1. Y dopant on the Hf site at the 180° (010) domain wall in orthorhombic Pca2_1 Hf0.5Zr0.5O2, with the tetragonal pattern kept and the polar layers in register, cations ordered in planes that alternate along c, at -2% biaxial strain across the polar axis, charge -1, defect at (0, 0, 0) of the non-polar parent's cell, one defect per 53 Å² of wall, wall moving with oxygen staying in its cation tetrahedron: HSE06 on r²SCAN+rVV10 geometries (remark: not checked against measurements; the wall slides freely from some places; uncorrected for its images' field, which can attract the wall) overall energy barrier for the domain wall to pass the defect, easier direction 0.433 eV, largest overall uphill energy for the domain wall to get past the defect, harder of the two directions 0.501 eV